First-principles data

* amorphous HfO₂ with 6.7 OH/nm², H2O adsorbed on a full inhibitor layer of aniline (bound by aniline + OH* → C6H6N* + H2O; 4.2 per nm²), 1.19 nm² cell: HSE06-D3(BJ)//r2SCAN+rVV10 (remark: r2SCAN+rVV10 missed its lab check on layers' densities and losses; one patch of a glass that a learned potential made) molecular adsorption energy, E(surface + molecule) − E(surface) − E(molecule) -0.92 eV
* amorphous TiO₂ with 4.1 OH/nm², MoO2Cl2 adsorbed on a full inhibitor layer of trimethoxy(propyl)silane (bound by Si(nPr)(OMe)3 + H* → SiC5H13O2* + CH4O; 2.0 per nm²), less one molecule per cell,, 1.46 nm² cell: ωB97M-V//r2SCAN+rVV10 (remark: not checked against measurements; one patch of a glass that a learned potential made) molecular adsorption energy, E(surface + molecule) − E(surface) − E(molecule) -1.30 eV
* amorphous SiO2 with 4.1 OH per nm², HfCl4 adsorbed on a full inhibitor layer of (dimethylamino)trimethylsilane (bound by SiMe3(NMe2) + H* → SiC3H9* + C2H7N; 2.8 per nm²), 1.45 nm² cell: rev-vdW-DF2//r2SCAN+rVV10 (remark: not checked against measurements; one patch of a glass that a learned potential made; the slab has a lower form) molecular adsorption energy, E(surface + molecule) − E(surface) − E(molecule) -0.39 eV
* bare Mo(110), MoCl5 adsorbed on a full inhibitor layer of tris(dimethylamino)(methyl)silane (bound by SiMe(NMe2)3 → SiC5H15N2* + C2H6N*; 1.3 per nm²), 1.54 nm² cell: optB88-vdW//r2SCAN+rVV10 (remark: not checked against measurements; the adsorbed precursor is ionized, so this holds only at about one per cell) molecular adsorption energy, E(surface + molecule) − E(surface) − E(molecule) -2.11 eV
* bare C54-TiSi2(001), tetrakis(dimethylamido)hafnium adsorbed on a full inhibitor layer of bis(dimethylamino)dimethylsilane (bound by SiMe2(NMe2)2 → SiC4H12N* + C2H6N*; 1.3 per nm²), less one molecule per cell,, 1.57 nm² cell: r2SCAN+rVV10 (remark: not checked against measurements; includes a rearrangement of the surface; the slab has a lower form) molecular adsorption energy, E(surface + molecule) − E(surface) − E(molecule) -3.21 eV
* bare (110) face of tungsten, MoCl5 adsorbed on a full inhibitor layer of CF3COOH (bound by CF3COOH → C2OF3* + O* + ½ H2; 3.4 per nm²), less one molecule per cell,, 1.48 nm² cell: optB88-vdW//r2SCAN+rVV10 (remark: not checked against measurements) molecular adsorption energy, E(surface + molecule) − E(surface) − E(molecule) -2.21 eV
* amorphous Al2O3 with 7.2 OH per nm², dicarbonyl(methylcyclopentadienyl)(nitrosyl)molybdenum adsorbed on a full inhibitor layer of (dimethylamino)trimethylsilane (bound by SiMe3(NMe2) + H* → SiC3H9* + C2H7N; 2.7 per nm²), 1.11 nm² cell: optB88-vdW//r2SCAN+rVV10 (remark: not checked against measurements; one patch of a glass that a learned potential made; the slab has a lower form) molecular adsorption energy, E(surface + molecule) − E(surface) − E(molecule) -0.94 eV
* β-Si₃N₄(0001) surface with OH and NH densities of 6.0 and 6.0 nm⁻², respectively, tetraisopropoxohafnium adsorbed, 1.50 nm² cell: optB88-vdW//r2SCAN+rVV10 (remark: not checked against measurements; the slab has a lower form) molecular adsorption energy, E(surface + molecule) − E(surface) − E(molecule) -1.86 eV